Simulation summary

At the DFT-r2SCAN level, the (010) surface of Zr4AlC2 in Cmcm (ending in half a plane of Zr over Zr) shows a tensile surface stress averaged over directions of 0.3 N/m.

According to DFT-r2SCAN, a LuNi<sub>2</sub>Si<sub>2</sub>(001) slab in I4/mmm (terminated by half a layer of Lu, with Si beneath) has a tensile surface stress averaged over directions of 1.1 N/m.

At the r²SCAN+rVV10 level, C15H16AgN3O3S(100) in No. 2 (terminated by H (out of CH3S) over half a plane of H, C, half a plane of H, CH2S (out of CH3S) and C) shows a tensile surface stress averaged over directions of 0.0 N/m.

At the DFT-r2SCAN level, a Ru<sub>2</sub>Si(100) slab in Pnma (Ru-terminated, with Ru and Si beneath) shows a tensile surface stress averaged over directions of 1.2 N/m.

At the r²SCAN+U level, a melilite-type Ba<sub>2</sub>CoGe<sub>2</sub>O<sub>7</sub>(101) slab (terminated by O (out of GeO), with Ba, 2 O, Ge (out of GeO) and CoO beneath) shows a tensile surface stress averaged over directions of 0.1 N/m.

According to DFT-r2SCAN, the (110) surface of chalcopyrite CuGaS2 in I-42d (ending in CuGaS2 over CuGaS2) has a tensile surface stress averaged over directions of 0.4 N/m.

At the r²SCAN+rVV10 level, a BaOSnSr<sub>2</sub>(100) slab in P4/mmm (terminated by half a layer of BaSrO, with SrSn beneath) shows a tensile surface stress averaged over directions of 0.7 N/m.

At the DFT-r2SCAN level, a NbRhSi(210) slab in Pnma (Si-terminated, with Nb beneath) shows a tensile surface stress averaged over directions of 2.8 N/m.

At the DFT-r2SCAN level, the (010) surface of SmMnSi2 in Cmcm (ending in Si over Sm) shows a tensile surface stress averaged over directions of 1.3 N/m.

According to DFT-r2SCAN, an Ag<sub>3</sub>AsS<sub>4</sub>(001) slab in I-42m (terminated by half a layer of Ag, with 2 S beneath) has a tensile surface stress averaged over directions of 0.1 N/m.

At the DFT-r2SCAN level, a Mn3ZnC(111) slab in Pm-3m (a half layer of C termination above Mn3Zn) shows a tensile surface stress averaged over directions of 1.0 N/m.

At the r²SCAN+rVV10 level, a Cs<sub>3</sub>SbS<sub>4</sub>·H<sub>2</sub>O(001) slab in P2<sub>1</sub>/c (Cs-terminated, with S beneath) shows a tensile surface stress averaged over directions of 0.1 N/m.

At the DFT-r2SCAN level, a CN<sub>2</sub>OSn<sub>2</sub>(100) slab in Pccn (terminated by half a layer of N, with half a layer of C, Sn, half a layer of N and O beneath) shows a tensile surface stress averaged over directions of 0.3 N/m.

According to DFT-r2SCAN, a La<sub>5</sub>O<sub>12</sub>Pt<sub>2</sub>(11-2) slab in C2/m (O-terminated, with PtO<sub>4</sub>, O and 5 La beneath) has a tensile surface stress averaged over directions of 1.0 N/m.

At the DFT-r2SCAN level, a BeHg<sub>3</sub>S<sub>4</sub>(001) slab in I-42m (terminated by half a layer of Hg, with 2 S beneath) shows a tensile surface stress averaged over directions of 0.0 N/m.

According to r²SCAN+U, a Ruddlesden–Popper Ca<sub>3</sub>Mn<sub>2</sub>O<sub>7</sub>(100) slab in Cmc2<sub>1</sub> (O-terminated, with Ca beneath) has a tensile surface stress averaged over directions of 1.5 N/m.

At the DFT-r2SCAN level, a Ba<sub>2</sub>Mg<sub>3</sub>Si<sub>4</sub>(001) slab in C2/m (Si-terminated, with Ba beneath) shows a tensile surface stress averaged over directions of 1.3 N/m.

According to DFT-r2SCAN, a hexagonal-diamond Ge(0001) slab (Ge-terminated, with Ge beneath) has a tensile surface stress averaged over directions of -0.4 N/m.

At the r²SCAN+rVV10 level, a Ba<sub>2</sub>GeLaSe<sub>5</sub>(100) slab in Cmc2<sub>1</sub> (Ba2GeLaSe5-terminated, with Ba2GeLaSe5 beneath) shows a tensile surface stress averaged over directions of 0.3 N/m.

According to DFT-r2SCAN, the (110) surface of PdBe5 in F-43m (ending in half a plane of Be over PdBe3) has a tensile surface stress averaged over directions of 1.7 N/m.

According to r²SCAN+rVV10, the (011) surface of TiSnO3 in P21/m (ending in Sn over O) has a tensile surface stress averaged over directions of 0.9 N/m.

According to DFT-r2SCAN, a B<sub>4</sub>Mn<sub>2</sub>Mo(001) slab in Immm (Mn-terminated, with B beneath) has a tensile surface stress averaged over directions of 0.4 N/m.

At the r²SCAN+rVV10 level, a BaMnSb<sub>2</sub>(101) slab in I4/mmm (terminated by half a layer of Sb, with Sb and Mn beneath) shows a tensile surface stress averaged over directions of 0.2 N/m.

At the DFT-r2SCAN level, a Nb<sub>2</sub>O<sub>9</sub>Sr<sub>4</sub>(0001) slab in P6<sub>3</sub>/m (terminated by half a layer of Sr, with 3 O beneath) shows a tensile surface stress averaged over directions of -0.3 N/m.